Calculated properties

| Crystal | Symmetry | Case | Functional | Remark | Result |
|---|---|---|---|---|---|
| amorphous indium gallium oxide with an atomic In:Ga ratio of 1:1 | - | Ga atom (bonded to 5 O at 1.87 to 2.01 Å), defect-free, quenched sample 1 | r2SCAN with semicore states | such values missed their lab check; a learned potential made the glass | NQCC C_Q for Ga-71 17.0 MHz |
| hydroxylated monoclinic HfO2(-111), with 2.3 terminal OH and 2.3 bridging OH per nm² | - | surface Hf atom (bonded to 7 O; 1.9 Å below the adsorbate-free surface's top heavy atom) beside reacted F2 (split into 2 × F (on Hf)), coverage 0.76 per nm² | r2SCAN ΔSCF on r2SCAN+rVV10 geometries | its lab check passed, but had no case like this; its calibration, in a metal, may not carry over; other products may be lower; less sure for a transition metal in a compound | Hf 4f7/2 core ionization energy (relative to the vacuum level of the surface with no adsorbate, calibrated using one experimental peak) 21.59 eV |
| polar Pca2₁ phase of Hf0.5Zr0.5O2 with 9.38 cat.% Ge | - | stress-free, one quasi-random Zr15Hf14Ge3O64 cell, uniform polarization reversal through the tetragonal structure | r2SCAN+rVV10 | not checked against measurements | energy barrier for polarization reversal 22.8 meV per formula unit; relative energy of the reversed state (initial state = 0, dopants not redistributed) 18.4 meV per formula unit; Ps = ΔP/2 along the c axis 39.8 μC cm⁻² |
| pristine Ru(0001) | - | tris(dimethylamino)silane adsorbed on a full inhibitor layer of (dimethylamino)trimethylsilane (bound by SiMe3(NMe2) → SiC5H14N* + ½ H2; 1.9 per nm²), less one molecule per cell,, 1.57 nm² cell, gas at 10 Pa | transition-state theory on r2SCAN+rVV10 | not checked against measurements; with estimated vibrations | log10 of the equilibrium fractional coverage by the intact molecule at 250 °C, ignoring reactions -1.7 |
| elementary step HCO* + * → CH* + O* on Mo(110) | - | - | optB88-vdW//rev-vdW-DF2 | not checked against measurements | energy change of the surface reaction, each species adsorbed on its own -1.86 eV |
| wz-AlN:Zn,Si with 16.7% Zn and 16.7% Si as percentages of all cation sites | - | (0001) film at +1% biaxial strain, one quasi-random Al32Zn8Si8N48 cell, single domain | PBEsol | not checked against measurements | elastic stiffness constant C11 343 GPa; elastic stiffness constant C12 119 GPa; elastic stiffness constant C13 103 GPa; elastic stiffness constant C33 337 GPa; elastic stiffness constant C44 103 GPa |
| PhSH adsorbed on β-Si3N4(0001) with 6.0 F and 6.0 NH per nm² | - | coverage 0.67 per nm², intact | r2SCAN+rVV10 | not checked against measurements | adsorption energy, negative when adsorption is favourable -0.55 eV |
| reaction CH3CHC(O)CHCHCHC* + O* → CH2CHC(O)CHCHCHC* + OH* on the Rh(111) surface | - | - | harmonic transition-state theory on RPBE//rev-vdW-DF2 | the barrier may be too low, as DFT didn't follow the whole path | log10 k_fwd (s⁻¹ per site, unit coverages) at 200 °C 0.7; log10 k_fwd (s⁻¹ per site, unit coverages) at 300 °C 2.9; log10 k_fwd (s⁻¹ per site, unit coverages) at 400 °C 4.4; log₁₀(k_−1/s⁻¹), reverse step, per site with θ = 1 for each reacting adsorbate, T = 300 °C 6.4 |
| OH-terminated α-cristobalite SiO2(101), 4.9 single SiOH/nm² | - | reaction O-SiMe3* + N2O → O-SiMe2(OMe)* + N2 (oxidant's insertion; following O-H* + SiMe3(NMe2) → O-SiMe3* + HNMe2; the grafted Si is bonded to one O of the surface), 1.63 nm² cell | HSE06-D3(BJ)//r2SCAN+rVV10 | not checked against measurements | transition-state energy relative to the adsorbed state 2.93 eV; transition state energy with respect to the isolated reactants 2.64 eV; reverse reaction barrier relative to the adsorbed product state 5.91 eV; ΔE‡_overall, largest rise from any state to a subsequent one, desorption step included 2.93 eV |
| amorphous InGaZnO4 of low density (4.75 g/cm³) | - | O atom (bonded to 1 In and 2 Ga at 1.85 to 2.20 Å), defect-free, quenched sample 6 | LAK on r2SCAN geometries | such values missed their lab check; a learned potential made the glass | ¹⁷O quadrupolar coupling constant C_Q 4.91 MHz |
| N in place of one Si atom in the top plane of the Si/Ti-terminated C54-TiSi2(131) surface | - | axes a < b < c, N relaxes off the site | r2SCAN+rVV10 on rescaled rev-vdW-DF2 geometries | the same calculation in rev-vdW-DF2 missed its lab check on pure metals; metastable, as a structure with a displaced host atom lies lower | formation energy of substitutional N at the Si site relative to NH3(g) − 3/2 H2(g) and Si(s) 0.87 eV; E_seg (vs. equivalent site 4.6 Å deep, negative when this site is preferred) -1.86 eV |
| R-stacked bilayer WS2 sliding from the AbA BcB to the AbA CaC configuration | - | under a vertical pressure of 0.5 GPa, sites lettered from the bottom, anions in capitals | optB86b-vdW | not checked against measurements | in-plane lattice constant held at the single-layer value 3.168 Å; change in the electrostatic potential offset (upper vacuum plateau minus lower) 130.8 mV; switchable P_2D (half the absolute change in vertical dipole per area) 0.579 pC/m; single-layer 2D elastic constant C11 151.2 N/m; single-layer 2D elastic constant C12 31.5 N/m |
| w-AlN(0001) capacitor with IrO2-terminated SrIrO3(001) electrodes under short-circuit boundary conditions | - | 8 cation planes thick, cubic perovskite SrIrO3 strained to fit the film, single domain, at the interface that the polarization points away from | r2SCAN+rVV10 | not checked against measurements; an electrode reconstructed; an interface reacted | 2D density of Al(film)···Ir(electrode) close contacts 10.7 per nm²; minimum distance between Al in the film and Ir in the electrode 2.52 Å; interatomic distance averaged over Al(film)···Ir(electrode) contacts 2.97 Å; 2D density of N(film)···Sr(electrode) close contacts 8.0 per nm²; minimum distance between N in the film and Sr in the electrode 2.67 Å; interatomic distance averaged over N(film)···Sr(electrode) contacts 2.83 Å |
| bare W(110) | - | reaction Mo(C6H6)2 → Mo(C6H6)* + C6H6* at a full inhibitor layer of acetylacetone (enol) (bound by Hacac → C5H7O2* + ½ H2; 2.7 per nm²), 1.48 nm² cell | rev-vdW-DF2//r2SCAN+rVV10 | not checked against measurements; a structure isn't fully relaxed; from a constrained structure, not a true saddle; the inhibitors move aside, over an unknown barrier | TS energy relative to separated reactants 5.54 eV; ΔE‡ (from the adsorbed state) 6.10 eV; ETS(inhibited) − ETS(uninhibited), each at its best site 8.66 eV |
| Cu(111) under a methylated silica monolayer that faces it with 4 methyl groups per Si8O12 cell | - | a model of a low-k dielectric | RPA | not checked against measurements; an idealized interface; sensitive to the k-points | W_adh 0.102 J m-2 |
| interfacial O in the Rh(111)/Ta-TaN(0001) coincidence interface (Ta-terminated TaN, WC structure type) | - | one solute atom per 1.00 nm², matched at 16:13 surface cells, rotated by 13.9°, TaN strained by 1.5% and 1.5% | PBEsol | not checked against measurements; an idealized interface, with no sites tried inside the TaN | E_seg at the most stable segregation site, relative to an interstitial site in bulk Rh (negative if bound) -3.65 eV |
| gaseous BMe(NHtBu) | - | name: (tert-butylamido)(methyl)boron | ωB97M-V//ωB97X-D3(BJ) | not checked against measurements | EA (adiabatic) 0.09 eV |
| wurtzite AlN with Li on 4.17% of the cation sites and Si on 8.33% of the cation sites | - | stress-free, one quasi-random Al42Si4Li2N48 cell | r2SCAN+rVV10 | - | mean qB(Al) 2.50 e; mean qB(Si) 3.16 e; mean qB(Li) 0.87 e; mean qB(N) -2.49 e |
| gaseous PdBr | - | name: palladium monobromide | ωB97X-D3(BJ) | - | palladium–bromine distance 2.367 Å |
| the gas-phase dissociative ionization e⁻ + POI → PI⁺ + O + 2 e⁻ | - | - | PBE0-D3(BJ)//ωB97X-D3(BJ) | not checked against measurements | 0 K thermochemical limit for the reaction 14.75 eV |
| polar Pca2₁ phase of ZrO2 with 9.38 cat.% Ce | - | stress-free, one quasi-random Zr29Ce3O64 cell, uniform polarization reversal through the tetragonal structure | HSE06 on r2SCAN+rVV10 geometries | not checked against measurements | energy barrier for polarization reversal 26.8 meV per formula unit |
| freestanding (111)-oriented ZrO2 thin film 5 cation layers thick, cut from the ferroelectric orthorhombic Pca2_1 phase | - | polar axis c, with 4 H2O taken up on each face per 46 Å² cell | PBEsol on r2SCAN+rVV10 geometries | the same calculation in r2SCAN+rVV10 missed its lab check; includes the effect of the field from its faces' net charge | adsorption energy per H2O relative to the bare film (negative if favorable) -1.121 eV |
| isolated system of one neutral phosphorus atom and one neutral bromine atom | - | lowest electronic state found, classical scattering by the repulsive part of the potential, Br striking P at rest, by laboratory energy | scalar-relativistic r2SCAN | not checked against measurements | −(1/N)(dE/dx)_n at E = 358 eV 541 eV Å²; −(1/N)(dE/dx)_n at E = 1074 eV 926 eV Å²; −(1/N)(dE/dx)_n at E = 3580 eV 1510 eV Å²; −(1/N)(dE/dx)_n at E = 10739 eV 2120 eV Å² |
| Al(CH3)2F adsorbed on Al/Co-terminated CoAl(110) | - | - | detailed balance with unit sticking on r2SCAN+rVV10//rev-vdW-DF2 | the same calculation in rev-vdW-DF2 missed its lab check on binding energies; some starts fell apart, so it may be short-lived; the slab's lower magnetic state isn't used | log10 k_des (s⁻¹) at 200 °C 3.4; log10 k_des (s⁻¹) at 300 °C 5.8; log10 k_des (s⁻¹) at 400 °C 7.4 |
| hexagonal CdS (cadmium sulfide) | P63mc | shear displacement of 1/3[2-1-10] across the (0001) slip plane, in the shuffle set | r2SCAN | - | modulus of the Burgers vector for this slip 4.164 Å |
| orthorhombic NiSi (nickel monosilicide) | Pnma | P at a vacancy trap on the Si sublattice, P next to 6 Ni and 2 Si | r2SCAN | - | energy quantum of the softest of the three localised phosphorus vibrations with the host held fixed 32 meV; second-lowest of the three local vibrational mode energies of P (host atoms fixed) 38 meV; vibrational quantum hν of P in a rigid host (stiffest of three modes) 44 meV |
| CH4 adsorbed on bare Si0.5Ge0.5(100), with buckled dimers (p(2×2)) | - | coverage 0.82 per nm², intact | r2SCAN+rVV10 | this method missed its lab check; one random arrangement of the alloy | adsorption energy, negative when adsorption is favourable -0.19 eV |
| clean α-Al2O3(0001) surface | - | F atom (bonded to C; one of 2 alike) of intact adsorbed CHF3, coverage 0.73 per nm² | PBEsol ΔSCF on r2SCAN+rVV10 geometries | not checked against measurements | ΔBE(F 1s) vs. F bonded to C in CHF3(g) -0.23 eV |
| antipolar Pbca polymorph of Hf0.5Zr0.5O2 co-substituted with gallium (3.12% of metal sites) and scandium (3.12% of metal sites) and compensated by oxygen vacancies (1.56% of oxygen sites) | - | stress-free, one quasi-random Hf15Zr15GaScO63 cell | PBEsol | not checked against measurements | shortest axis of the pseudocubic unit cell 5.003 Å; intermediate pseudocubic lattice constant 5.061 Å; longest pseudocubic axis 5.220 Å |
| C | Fd-3m | under a constant hydrostatic tension of 2 GPa, in shear on (111) along [11-2], other stresses relaxed, stress and strain counted from the hydrostatic state | RPBE | not checked against measurements | ideal shear strength (first maximum of the true stress) 88.3 GPa; engineering shear strain at peak shear stress 30.2 % |
| gas-phase electron-impact dissociative ionization B(SiH3)3 + e⁻ → SiH3⁺ + B(SiH3)2 + 2e⁻ | - | - | r2SCAN-D4//ωB97X-D3(BJ) | not checked against measurements | 0 K thermochemical limit for the reaction 11.59 eV |
| proton dissociation step [Ga(C6H5N3)(H2O)5]^3+ <=> [Ga(C6H5N3)(OH)(H2O)4]^2+ + H^+ in water | - | ligand, in any protonation state: benzotriazole | ωB97M-V/SMD//B3LYP-D4 with no outer waters and a literature proton hydration energy | this method missed its lab check; the method's mean absolute error on like measurements is 4.1 log units | pKa value at 25 °C -4.3; standard Gibbs free energy of reaction at 25 °C -24.3 kJ mol⁻¹ |